Simulation summary

| compound | space group | system | functional | remark | mean Fermi velocity [×10⁵ m/s] |
|---|---|---|---|---|---|
| Li<sub>2</sub>AuSn<sub>2</sub> | I4<sub>1</sub>/amd, #141 | r²SCAN geometry | r²SCAN | - | 8.55 |
| Sc<sub>2</sub>Ni<sub>2</sub>In | P4/mbm, #127 | r²SCAN geometry | r²SCAN with spin–orbit coupling | - | 4.23 |
| Zr<sub>2</sub>CuSi<sub>4</sub> | Cmcm, #63 | r2SCAN-optimized geometry with lattice parameters c < a < b | HSE | - | 6.57 |
| LaMg<sub>3</sub> | Fm-3m, #225 | r²SCAN geometry | r²SCAN | - | 6.12 |
| famatinite Cu<sub>3</sub>SbS<sub>4</sub> | - | r²SCAN geometry | LAK | its Fermi surface is small, so slight doping could change this greatly; it has a gap, or nearly one, in some functional, so may be no metal | 2.11 |
| CaPdIn4 | Cmcm | r2SCAN structure, axes a < c < b | r²SCAN | - | 9.34 |
| EuGe2-type BaSi<sub>2</sub> | - | r²SCAN geometry | HSE | - | 7.23 |
| Pt<sub>5</sub>TlAs | P4/mmm, #123 | r²SCAN geometry | r²SCAN with spin–orbit coupling | - | 6.44 |
| MnP-type PdSi | Pnma | r2SCAN structure, axes b < a < c | HSE | - | 9.76 |
| PtIn2 | Fm-3m | r2SCAN structure | LAK | - | 12.4 |
| NbAu<sub>2</sub> | P6/mmm, #191 | r²SCAN geometry | r²SCAN | the lattice has imaginary phonons at 295 K in one or more functionals | 7.71 |
| SrCu<sub>2</sub>Ge<sub>2</sub> | I4/mmm, #139 | r²SCAN geometry | r²SCAN | - | 9.02 |
| KZrS<sub>2</sub> | R-3m, #166 | r²SCAN geometry | HSE | the lattice has imaginary phonons at 295 K in one or more functionals | 6.42 |
| δ-Pd<sub>2</sub>Al<sub>3</sub> | - | r²SCAN geometry | r²SCAN with spin–orbit coupling | - | 10.3 |
| CaAu<sub>2</sub> | Imma, #74 | r2SCAN-relaxed structure, a < b < c | r²SCAN with spin–orbit coupling | - | 8.70 |
| CsHg<sub>2</sub> | Imma, #74 | r2SCAN-relaxed structure, a < b < c | HSE | - | 5.09 |